First-principles data

Task: estimate the DFT-HSE06 result for CaMgS2O8 in P-3m1.
Answer: calculated band-gap energy 7.84 eV

Task: estimate the MACE-MPA-0 (machine-learned potential) result for Zr2PtPd in Amm2.
Answer: ΔH_f -0.87 eV/atom